crystal & symmetry & functional & remark & conduction-band effective mass [m₀] \\
\hline
monoclinic Ge$_2$SeSn$_2$Te$_3$ & Cm & DFT (PBEsol) & doubtful: the gap is so narrow that the bands may be inverted & 0.13 \\